## Mo(CH$_{2}$CHCH$_{2}$)$_{4}$ + Si$_{2}$H$_{6}$ → Mo(CH$_{2}$CHCH$_{2}$)$_{3}$(SiH$_{3}$) + SiH$_{3}$CH$_{2}$CHCH$_{2}$ silylation transition state in the gas phase, singlet reaction channel
ωB97X-D3(BJ) results
bond order (Mayer) of the longer extra carbon–silicon bond joining the two reactants: 0.18
q$_{Hirshfeld}$ (first reactant fragment): 0.24 e